Simulation summary

harmonic transition-state theory on optB88-vdW//rev-vdW-DF2 run on the reaction CH3CH2I* → C2H5* + I* on Mo(110) precovered with 1.1 PhMe per nm², 1.75 nm² cell (remark: the same calculation in rev-vdW-DF2 missed its lab check on clean surfaces' barriers; further bonds break past the saddle) finished: log10(k1/s⁻¹), forward step, T = 200 °C = 12.4, log10(k1/s⁻¹), forward step, T = 300 °C = 12.4, log10(k1/s⁻¹), forward step, T = 400 °C = 12.5, 300 °C reverse rate constant per site at unit coverages, log10(k/s⁻¹) = -4.5
harmonic transition-state theory on r²SCAN+rVV10//rev-vdW-DF2 run on the reaction Rh(CH2CHCH2)3* + H* → Rh(CH2CHCH2)2* + CH3CHCH2* on Rh(211) precovered with 11.2 H per nm², 1.78 nm² cell (remark: the same calculation in rev-vdW-DF2 missed its lab check on clean surfaces' barriers; a lower path, on which other bonds change too, may exist; the barrier may be too low, as DFT didn't follow the whole path; the slab's lower magnetic state isn't used; may be too fast, as any rise to the separated fragments isn't counted) finished: log10 of the forward reaction rate per site in s⁻¹ at unit coverages and 200 °C = 7.6, log10 of the forward reaction rate per site in s⁻¹ at unit coverages and 300 °C = 8.8, log10 of the forward reaction rate per site in s⁻¹ at unit coverages and 400 °C = 9.6